r2SCAN with hybrid band edges predicts that an a-Al$_{0.9}$Si$_{0.1}$O$_{0.34}$N$_{0.8}$/4H-SiC gate stack (remark: a learned potential made the glass; this method missed its lab check) has a valence band offset (barrier for holes from the semiconductor into the insulator) of 0.86 eV.
r2SCAN+rVV10 with HSE06 band edges gives Pm-3m RuAl(110) on R3m GeTe(11-20) (remark: this method failed a lab check: a barrier's change between two metals on one substrate) an E$_{F}$ − E$_{v}$ at the interface of 0.10 eV.
r2SCAN with hybrid band edges predicts that amorphous Sc0.8Pr0.2O1.5 on GaN (remark: a learned potential made the glass; 4f levels left out; this method missed its lab check) has a valence band offset (barrier for holes from the semiconductor into the insulator) of 0.802 eV.
r2SCAN+rVV10 with HSE06 band edges predicts that Cmce Ga(111) on R3m GeTe(11-20) (remark: this method failed a lab check: a barrier's change between two metals on one substrate) has an E$_{F}$ − E$_{v}$ at the interface of 0.12 eV.
r2SCAN with hybrid band edges gives an a-Sc$_{0.9}$Si$_{0.1}$O$_{1.55}$/gallium nitride gate stack (remark: a learned potential made the glass; this method missed its lab check) a valence band offset (barrier for holes from the semiconductor into the insulator) of 0.795 eV.
r2SCAN with hybrid band edges gives an a-Ti$_{0.9}$Ca$_{0.1}$O$_{1.9}$/gallium nitride gate stack (remark: a learned potential made the glass; this method missed its lab check) a valence band offset (barrier for holes from the semiconductor into the insulator) of 1.079 eV.
r2SCAN with hybrid band edges gives an a-Sr$_{0.7}$Sc$_{0.3}$O$_{1.15}$/gallium nitride gate stack (remark: a learned potential made the glass; this method missed its lab check) a valence band offset (barrier for holes from the semiconductor into the insulator) of -0.008 eV.